RPBE on rescaled r²SCAN geometries run on Mo2C (Pbcn), Cl migration by the interstitial mechanism (remark: not checked against measurements; the lowest interstitial has a host atom off its site, which may take a high barrier to reach; in the undisturbed crystal it would dissolve less, bind to vacancies more strongly and perhaps move faster; the small cell strains the saddle, raising its energy; reaching this path from the most stable site may cost more) finished: migration energy Em within the (010) plane excluding ZPE = 2.20 eV, energy barrier to diffusion parallel to the (010) plane with zero-point vibrational energy from r2SCAN = 2.18 eV
DFT (r2SCAN) run on ZrSi2 (Cmcm), P migration by the interstitial mechanism, at rest P takes a site of Si and pushes that atom out (remark: not checked against measurements; a lower path may have been missed) finished: migration energy Em within the (010) plane excluding ZPE = 1.13 eV, (010) in-plane migration barrier with zero-point correction = 1.12 eV